{"compound": "gaseous GeMe3(NEtMe)", "system": "name: (ethylmethylamino)trimethylgermane", "method": "G0W0@ωB97X-D3(BJ)//ωB97X-D3(BJ)", "binding energy of occupied level 13 counted down from the HOMO, degenerate levels counted once [eV]": 19.4}
{"compound": "gaseous NiCl2(AsH3)", "system": "name: (arsine)dichloronickel", "method": "G0W0@ωB97X-D3(BJ)//ωB97X-D3(BJ)", "remark": "not checked against measurements", "binding energy of occupied level 13 counted down from the HOMO, degenerate levels counted once [eV]": 12.8, "binding energy of occupied level 14 counted down from the HOMO, degenerate levels counted once [eV]": 13.0, "binding energy of occupied level 15 counted down from the HOMO, degenerate levels counted once [eV]": 13.2, "binding energy of occupied level 16 counted down from the HOMO, degenerate levels counted once [eV]": 13.8, "binding energy of occupied level 17 counted down from the HOMO, degenerate levels counted once [eV]": 14.1, "binding energy of occupied level 18 counted down from the HOMO, degenerate levels counted once [eV]": 14.2}
{"compound": "gaseous Ir(dmae)", "system": "name: (2-dimethylaminoethoxo)iridium", "method": "G0W0@ωB97X-D3(BJ)//ωB97X-D3(BJ)", "remark": "not checked against measurements", "binding energy of occupied level 13 counted down from the HOMO, degenerate levels counted once [eV]": 15.0, "binding energy of occupied level 14 counted down from the HOMO, degenerate levels counted once [eV]": 15.4, "binding energy of occupied level 15 counted down from the HOMO, degenerate levels counted once [eV]": 16.5, "binding energy of occupied level 16 counted down from the HOMO, degenerate levels counted once [eV]": 17.2, "binding energy of occupied level 17 counted down from the HOMO, degenerate levels counted once [eV]": 19.7, "binding energy of occupied level 18 counted down from the HOMO, degenerate levels counted once [eV]": 21.4}
{"compound": "gaseous MoH2Cl3", "system": "name: trichlorodihydridomolybdenum", "method": "G0W0@ωB97X-D3(BJ)//ωB97X-D3(BJ)", "remark": "not checked against measurements", "binding energy of occupied level 13 counted down from the HOMO, degenerate levels counted once [eV]": 25.4}
{"compound": "gaseous W(CO)4(SMe2)", "system": "name: tetracarbonyl(dimethyl sulfide)tungsten", "method": "G0W0@ωB97X-D3(BJ)//ωB97X-D3(BJ)", "remark": "not checked against measurements", "binding energy of occupied level 13 counted down from the HOMO, degenerate levels counted once [eV]": 15.3, "binding energy of occupied level 14 counted down from the HOMO, degenerate levels counted once [eV]": 15.7, "binding energy of occupied level 15 counted down from the HOMO, degenerate levels counted once [eV]": 15.7, "binding energy of occupied level 16 counted down from the HOMO, degenerate levels counted once [eV]": 16.3, "binding energy of occupied level 17 counted down from the HOMO, degenerate levels counted once [eV]": 16.4, "binding energy of occupied level 18 counted down from the HOMO, degenerate levels counted once [eV]": 17.7}
{"compound": "gaseous Fe(OH)2", "system": "name: dihydroxoiron", "method": "G0W0@ωB97X-D3(BJ)//ωB97X-D3(BJ)", "remark": "not checked against measurements", "binding energy of occupied level 13 counted down from the HOMO, degenerate levels counted once [eV]": 16.1, "binding energy of occupied level 14 counted down from the HOMO, degenerate levels counted once [eV]": 16.8, "binding energy of occupied level 15 counted down from the HOMO, degenerate levels counted once [eV]": 17.4, "binding energy of occupied level 16 counted down from the HOMO, degenerate levels counted once [eV]": 29.9}
{"compound": "gaseous ZrCl4(CO)", "system": "name: carbonyltetrachlorozirconium", "method": "G0W0@ωB97X-D3(BJ)//ωB97X-D3(BJ)", "remark": "not checked against measurements", "binding energy of occupied level 13 counted down from the HOMO, degenerate levels counted once [eV]": 37.1, "binding energy of occupied level 14 counted down from the HOMO, degenerate levels counted once [eV]": 39.0}
{"compound": "gaseous SiMe3(hfac)", "system": "name: (hexafluoroacetylacetonato)trimethylsilane", "method": "G0W0@ωB97X-D3(BJ)//ωB97X-D3(BJ)", "binding energy of occupied level 13 counted down from the HOMO, degenerate levels counted once [eV]": 15.5, "binding energy of occupied level 14 counted down from the HOMO, degenerate levels counted once [eV]": 15.8, "binding energy of occupied level 15 counted down from the HOMO, degenerate levels counted once [eV]": 16.1, "binding energy of occupied level 16 counted down from the HOMO, degenerate levels counted once [eV]": 16.4, "binding energy of occupied level 17 counted down from the HOMO, degenerate levels counted once [eV]": 17.1, "binding energy of occupied level 18 counted down from the HOMO, degenerate levels counted once [eV]": 17.2}
{"compound": "gaseous Zr(OMe)4(NH3)", "system": "name: amminetetramethoxozirconium", "method": "G0W0@ωB97X-D3(BJ)//ωB97X-D3(BJ)", "remark": "not checked against measurements", "binding energy of occupied level 13 counted down from the HOMO, degenerate levels counted once [eV]": 21.3, "binding energy of occupied level 14 counted down from the HOMO, degenerate levels counted once [eV]": 28.4, "binding energy of occupied level 15 counted down from the HOMO, degenerate levels counted once [eV]": 29.1, "binding energy of occupied level 16 counted down from the HOMO, degenerate levels counted once [eV]": 29.6, "binding energy of occupied level 17 counted down from the HOMO, degenerate levels counted once [eV]": 36.6}
{"compound": "gaseous Ru(PhEt)(cod)", "system": "name: (1,5-cyclooctadiene)(ethylbenzene)ruthenium", "method": "G0W0@ωB97X-D3(BJ)//ωB97X-D3(BJ)", "remark": "not checked against measurements", "binding energy of occupied level 13 counted down from the HOMO, degenerate levels counted once [eV]": 13.5, "binding energy of occupied level 14 counted down from the HOMO, degenerate levels counted once [eV]": 13.8, "binding energy of occupied level 15 counted down from the HOMO, degenerate levels counted once [eV]": 14.4, "binding energy of occupied level 16 counted down from the HOMO, degenerate levels counted once [eV]": 14.9, "binding energy of occupied level 17 counted down from the HOMO, degenerate levels counted once [eV]": 14.9, "binding energy of occupied level 18 counted down from the HOMO, degenerate levels counted once [eV]": 15.3}
{"compound": "gaseous MoCp2(NH2)2", "system": "name: diamidobis(cyclopentadienyl)molybdenum", "method": "G0W0@ωB97X-D3(BJ)//ωB97X-D3(BJ)", "remark": "not checked against measurements", "binding energy of occupied level 13 counted down from the HOMO, degenerate levels counted once [eV]": 14.0, "binding energy of occupied level 14 counted down from the HOMO, degenerate levels counted once [eV]": 15.1, "binding energy of occupied level 15 counted down from the HOMO, degenerate levels counted once [eV]": 17.6, "binding energy of occupied level 16 counted down from the HOMO, degenerate levels counted once [eV]": 17.9, "binding energy of occupied level 17 counted down from the HOMO, degenerate levels counted once [eV]": 18.4, "binding energy of occupied level 18 counted down from the HOMO, degenerate levels counted once [eV]": 22.6}
{"compound": "gaseous FeCp", "system": "name: (cyclopentadienyl)iron", "method": "G0W0@ωB97X-D3(BJ)//ωB97X-D3(BJ)", "remark": "not checked against measurements; a ground state's spin is unsure", "binding energy of occupied level 13 counted down from the HOMO, degenerate levels counted once [eV]": 14.1, "binding energy of occupied level 14 counted down from the HOMO, degenerate levels counted once [eV]": 14.1, "binding energy of occupied level 15 counted down from the HOMO, degenerate levels counted once [eV]": 17.8, "binding energy of occupied level 16 counted down from the HOMO, degenerate levels counted once [eV]": 17.9, "binding energy of occupied level 17 counted down from the HOMO, degenerate levels counted once [eV]": 18.2, "binding energy of occupied level 18 counted down from the HOMO, degenerate levels counted once [eV]": 22.7}
{"compound": "gaseous cyclohexanone", "method": "G0W0@ωB97X-D3(BJ)//ωB97X-D3(BJ)", "binding energy of occupied level 13 counted down from the HOMO, degenerate levels counted once [eV]": 18.0, "binding energy of occupied level 14 counted down from the HOMO, degenerate levels counted once [eV]": 19.8}
{"compound": "gaseous ZrCp", "system": "name: (cyclopentadienyl)zirconium", "method": "G0W0@ωB97X-D3(BJ)//ωB97X-D3(BJ)", "remark": "not checked against measurements; a ground state's spin is unsure", "binding energy of occupied level 13 counted down from the HOMO, degenerate levels counted once [eV]": 35.5}
{"compound": "gaseous Si(OH)2(OEt)2", "system": "name: diethoxydihydroxysilane", "method": "G0W0@ωB97X-D3(BJ)//ωB97X-D3(BJ)", "binding energy of occupied level 13 counted down from the HOMO, degenerate levels counted once [eV]": 16.6, "binding energy of occupied level 14 counted down from the HOMO, degenerate levels counted once [eV]": 17.1, "binding energy of occupied level 15 counted down from the HOMO, degenerate levels counted once [eV]": 17.9, "binding energy of occupied level 16 counted down from the HOMO, degenerate levels counted once [eV]": 19.0}
{"compound": "gaseous Mn(MeCp)", "system": "name: (methylcyclopentadienyl)manganese", "method": "G0W0@ωB97X-D3(BJ)//ωB97X-D3(BJ)", "remark": "not checked against measurements", "binding energy of occupied level 13 counted down from the HOMO, degenerate levels counted once [eV]": 12.9, "binding energy of occupied level 14 counted down from the HOMO, degenerate levels counted once [eV]": 13.0, "binding energy of occupied level 15 counted down from the HOMO, degenerate levels counted once [eV]": 13.5, "binding energy of occupied level 16 counted down from the HOMO, degenerate levels counted once [eV]": 13.5, "binding energy of occupied level 17 counted down from the HOMO, degenerate levels counted once [eV]": 13.7, "binding energy of occupied level 18 counted down from the HOMO, degenerate levels counted once [eV]": 14.6}